Simulation summary

MS1 predicts that Y2Ni4CuAs3 in P-4m2 has a density of states within about 0.4 eV of the Fermi level of 0.532 states/eV per atom.